{"formula": "amorphous gallium zinc oxide with an atomic Ga:Zn ratio of 2:1", "case": "O atom (bonded to 2 Ga and 1 Zn; 3.09 Å from the defect) at an O vacancy (charge 0; the missing O was bonded to 2 Ga and 2 Zn; nearest metals Ga at 1.6 Å, Ga at 1.8 Å, Zn at 2.5 Å, Zn at 2.6 Å and Zn at 2.8 Å)", "xc": "DFT-r2SCAN", "remark": "not checked against measurements; a learned potential made the glass; with the core hole its sign may differ", "initial-state O 1s binding-energy shift (relative to its element's mean in the defect-free film) [eV]": 0.04, "initial-state O 1s binding-energy shift (relative to the same atom without the defect) [eV]": 0.01}
{"formula": "amorphous indium gallium oxide with an atomic In:Ga ratio of 1:1", "case": "O atom (bonded to 2 In and 1 Ga; 2.31 Å from the defect) at interstitial H (charge -1; as a hydroxyl; nearest metals Ga at 2.6 Å, In at 2.7 Å, In at 2.9 Å, In at 2.9 Å and Ga at 2.9 Å)", "xc": "DFT-r2SCAN", "remark": "not checked against measurements; a learned potential made the glass; metals trap two of the electrons, and in HSE06 such forms are almost never as stable as charge +1; without the cell's charged background, about 0.2 eV higher per unit of positive charge; with the core hole its sign may differ", "initial-state O 1s binding-energy shift (relative to its element's mean in the defect-free film) [eV]": -0.10, "initial-state O 1s binding-energy shift (relative to the same atom without the defect) [eV]": -0.20}
{"formula": "amorphous indium zinc oxide with an atomic In:Zn ratio of 1:3", "case": "O atom (bonded to 4 Zn; 3.77 Å from the defect) at an O vacancy with one H 3.2 Å away (charge -1; as H on metal; the missing O was bonded to 4 Zn; the metals nearest to the vacant site are Zn at 1.5 Å, Zn at 1.6 Å, Zn at 2.0 Å, Zn at 2.7 Å and Zn at 3.2 Å)", "xc": "DFT-r2SCAN", "remark": "not checked against measurements; a learned potential made the glass; it may ionize in a larger cell; metals trap two of the electrons, and in HSE06 such forms are almost never as stable as charge +1; without the cell's charged background, about 0.2 eV higher per unit of positive charge; with the core hole its sign may differ", "initial-state O 1s binding-energy shift (relative to its element's mean in the defect-free film) [eV]": -0.52, "initial-state O 1s binding-energy shift (relative to the same atom without the defect) [eV]": -0.21}
{"formula": "a-Ga2O3", "case": "O atom (bonded to 3 Ga; 2.52 Å from the defect) at an O vacancy holding one H (charge -1; as H on metal; the missing O was bonded to 3 Ga; nearest metals Ga at 1.7 Å, Ga at 1.7 Å, Ga at 2.0 Å, Ga at 3.3 Å and Ga at 3.3 Å)", "xc": "DFT-r2SCAN", "remark": "not checked against measurements; a learned potential made the glass; metals trap two of the electrons; without the cell's charged background, about 0.2 eV higher per unit of positive charge; with the core hole its sign may differ", "initial-state O 1s binding-energy shift (relative to its element's mean in the defect-free film) [eV]": -0.82, "initial-state O 1s binding-energy shift (relative to the same atom without the defect) [eV]": -0.07}
{"formula": "amorphous indium gallium zinc oxide with an atomic ratio of In:Ga:Zn = 2:1:3", "case": "O atom (neighbours Ga at 1.87 Å (which has 4 O), Zn at 2.03 Å (4 O), In at 2.06 Å (3 O), Zn at 2.17 Å (4 O); 3.27 Å from the defect) at an O vacancy (charge +2; the missing O was bonded to 2 In and 2 Zn; nearest metals In at 2.4 Å, In at 2.4 Å, Zn at 2.6 Å, Zn at 3.4 Å and Zn at 3.5 Å)", "xc": "DFT-r2SCAN", "remark": "not checked against measurements; a learned potential made the glass; without the cell's charged background, about 0.2 eV higher per unit of positive charge; with the core hole its sign may differ", "initial-state O 1s binding-energy shift (relative to its element's mean in the defect-free film) [eV]": 1.29, "initial-state O 1s binding-energy shift (relative to the same atom without the defect) [eV]": 0.62}
{"formula": "amorphous gallium zinc oxide with an atomic Ga:Zn ratio of 5:1", "case": "O atom (bonded to 3 Ga; 3.85 Å from the defect) at interstitial H (charge +1; as a hydroxyl; nearest metals Ga at 2.4 Å, Zn at 2.6 Å, Ga at 2.6 Å, Zn at 3.1 Å and Ga at 3.1 Å)", "xc": "DFT-r2SCAN", "remark": "not checked against measurements; a learned potential made the glass; includes a lasting rearrangement of the glass; without the cell's charged background, about 0.2 eV higher per unit of positive charge; with the core hole its sign may differ", "initial-state O 1s binding-energy shift (relative to its element's mean in the defect-free film) [eV]": 0.51, "initial-state O 1s binding-energy shift (relative to the same atom without the defect) [eV]": 0.16}
{"formula": "amorphous Ga-Zn oxide (Ga:Zn = 1:1)", "case": "O atom (bonded to 2 Ga and 1 Zn; 2.45 Å from the defect) at an O vacancy holding two H (charge +2; as one H on metal and a hydroxyl; the missing O was bonded to 2 Ga and 1 Zn; nearest metals Ga at 1.7 Å, Ga at 1.9 Å, Zn at 2.3 Å, Zn at 2.7 Å and Ga at 3.4 Å)", "xc": "DFT-r2SCAN", "remark": "not checked against measurements; a learned potential made the glass; without the cell's charged background, about 0.2 eV higher per unit of positive charge; with the core hole its sign may differ", "initial-state O 1s binding-energy shift (relative to its element's mean in the defect-free film) [eV]": -0.18, "initial-state O 1s binding-energy shift (relative to the same atom without the defect) [eV]": 0.13}
{"formula": "amorphous indium gallium zinc oxide with an atomic ratio of In:Ga:Zn = 3:1:1", "case": "O atom (bonded to 1 In and 2 Ga; 2.78 Å from the defect) at an O vacancy holding two H (charge +2; as one H on metal and a hydroxyl; the missing O was bonded to 2 In and 1 Ga; nearest metals Ga at 1.7 Å, In at 2.3 Å, In at 2.9 Å, In at 3.3 Å and Zn at 3.4 Å)", "xc": "DFT-r2SCAN", "remark": "not checked against measurements; a learned potential made the glass; includes a lasting rearrangement of the glass; without the cell's charged background, about 0.2 eV higher per unit of positive charge; with the core hole its sign may differ", "initial-state O 1s binding-energy shift (relative to its element's mean in the defect-free film) [eV]": 0.02, "initial-state O 1s binding-energy shift (relative to the same atom without the defect) [eV]": 0.36}
{"formula": "amorphous indium zinc oxide with an atomic In:Zn ratio of 1:2", "case": "O atom (bonded to 1 In and 3 Zn; 3.72 Å from the defect) at an O vacancy (charge +2; the missing O was bonded to 1 In and 3 Zn; nearest metals Zn at 2.1 Å, Zn at 2.3 Å, In at 2.6 Å, Zn at 2.9 Å and Zn at 2.9 Å)", "xc": "DFT-r2SCAN", "remark": "not checked against measurements; a learned potential made the glass; without the cell's charged background, about 0.2 eV higher per unit of positive charge; with the core hole its sign may differ", "initial-state O 1s binding-energy shift (relative to its element's mean in the defect-free film) [eV]": 0.21, "initial-state O 1s binding-energy shift (relative to the same atom without the defect) [eV]": -0.07}
{"formula": "amorphous indium gallium zinc oxide with an atomic ratio of In:Ga:Zn = 1:2:1", "case": "O atom (bonded to 1 In and 2 Ga; 2.75 Å from the defect) at an O vacancy holding two H (charge 0; as two H on metals; the missing O was bonded to 2 Ga and 1 Zn; nearest metals Ga at 1.7 Å, Zn at 2.6 Å, Ga at 2.6 Å, Ga at 3.1 Å and Ga at 3.1 Å)", "xc": "DFT-r2SCAN", "remark": "not checked against measurements; a learned potential made the glass; includes a lasting rearrangement of the glass; with the core hole its sign may differ", "initial-state O 1s binding-energy shift (relative to its element's mean in the defect-free film) [eV]": 0.38, "initial-state O 1s binding-energy shift (relative to the same atom without the defect) [eV]": 0.40}
{"formula": "amorphous gallium zinc oxide with an atomic Ga:Zn ratio of 1:5", "case": "O atom (bonded to 4 Zn; 2.93 Å from the defect) at an O vacancy with one H 2.8 Å away (charge -1; as H on metal; the missing O was bonded to 1 Ga and 2 Zn; the metals nearest to the vacant site are Zn at 1.5 Å, Ga at 1.6 Å, Zn at 1.9 Å, Zn at 3.2 Å and Zn at 3.5 Å)", "xc": "DFT-r2SCAN", "remark": "not checked against measurements; a learned potential made the glass; metals trap two of the electrons, and in HSE06 such forms are almost never as stable as charge +1; without the cell's charged background, about 0.2 eV higher per unit of positive charge; with the core hole its sign may differ", "initial-state O 1s binding-energy shift (relative to its element's mean in the defect-free film) [eV]": -0.04, "initial-state O 1s binding-energy shift (relative to the same atom without the defect) [eV]": -0.43}
{"formula": "amorphous In-Ga-Zn oxide (In:Ga:Zn = 5:1:3)", "case": "O atom (bonded to 2 In and 2 Zn; 2.51 Å from the defect) at an O vacancy with one H 2.4 Å away (charge -1; as H on metal; the missing O was bonded to 2 In, 1 Ga and 1 Zn; the metals nearest to the vacant site are In at 1.5 Å, In at 1.8 Å, Zn at 2.6 Å, Ga at 2.9 Å and Zn at 3.7 Å)", "xc": "DFT-r2SCAN", "remark": "not checked against measurements; a learned potential made the glass; it may ionize in a larger cell; metals trap two of the electrons, and in HSE06 such forms are almost never as stable as charge +1; without the cell's charged background, about 0.2 eV higher per unit of positive charge; with the core hole its sign may differ", "initial-state O 1s binding-energy shift (relative to its element's mean in the defect-free film) [eV]": 0.24, "initial-state O 1s binding-energy shift (relative to the same atom without the defect) [eV]": -0.12}
{"formula": "amorphous indium gallium zinc oxide with an atomic ratio of In:Ga:Zn = 1:4:1", "case": "O atom (bonded to 2 Ga and 1 Zn; 2.54 Å from the defect) at an O vacancy holding one H (charge +1; as H on metal; the missing O was bonded to 3 Ga and 1 Zn; nearest metals Ga at 1.8 Å, Ga at 2.0 Å, Ga at 2.4 Å, Zn at 2.6 Å and Ga at 3.6 Å)", "xc": "DFT-r2SCAN", "remark": "not checked against measurements; a learned potential made the glass; without the cell's charged background, about 0.2 eV higher per unit of positive charge; with the core hole its sign may differ", "initial-state O 1s binding-energy shift (relative to its element's mean in the defect-free film) [eV]": 0.26, "initial-state O 1s binding-energy shift (relative to the same atom without the defect) [eV]": 0.35}
{"formula": "amorphous indium gallium zinc oxide with an atomic ratio of In:Ga:Zn = 3:1:2", "case": "O atom (bonded to 3 In and 1 Zn; 3.29 Å from the defect) at an O vacancy with one H 2.8 Å away (charge -1; as H on metal; the missing O was bonded to 2 In, 1 Ga and 1 Zn; the metals nearest to the vacant site are In at 1.5 Å, In at 2.1 Å, Zn at 2.2 Å, Ga at 2.2 Å and Ga at 3.4 Å)", "xc": "DFT-r2SCAN", "remark": "not checked against measurements; a learned potential made the glass; metals trap two of the electrons, and in HSE06 such forms are almost never as stable as charge +1; without the cell's charged background, about 0.2 eV higher per unit of positive charge; with the core hole its sign may differ", "initial-state O 1s binding-energy shift (relative to its element's mean in the defect-free film) [eV]": -0.08, "initial-state O 1s binding-energy shift (relative to the same atom without the defect) [eV]": -0.17}
{"formula": "amorphous indium zinc oxide with an atomic In:Zn ratio of 5:1", "case": "O atom (bonded to 4 In; 3.11 Å from the defect) at an O vacancy (charge 0; the missing O was bonded to 3 In and 1 Zn; nearest metals In at 2.0 Å, In at 2.2 Å, In at 2.5 Å, Zn at 3.3 Å and In at 3.5 Å)", "xc": "DFT-r2SCAN", "remark": "not checked against measurements; a learned potential made the glass; it may ionize in a larger cell; with the core hole its sign may differ", "initial-state O 1s binding-energy shift (relative to its element's mean in the defect-free film) [eV]": -0.29, "initial-state O 1s binding-energy shift (relative to the same atom without the defect) [eV]": 0.10}
{"formula": "amorphous indium zinc oxide with an atomic In:Zn ratio of 1:5", "case": "O atom (bonded to 2 In and 2 Zn; 2.53 Å from the defect) at an O vacancy (charge +2; the missing O was bonded to 4 Zn; nearest metals Zn at 1.9 Å, Zn at 2.2 Å, Zn at 2.5 Å, Zn at 2.5 Å and Zn at 3.3 Å)", "xc": "DFT-r2SCAN", "remark": "not checked against measurements; a learned potential made the glass; without the cell's charged background, about 0.2 eV higher per unit of positive charge; with the core hole its sign may differ", "initial-state O 1s binding-energy shift (relative to its element's mean in the defect-free film) [eV]": 0.85, "initial-state O 1s binding-energy shift (relative to the same atom without the defect) [eV]": 0.72}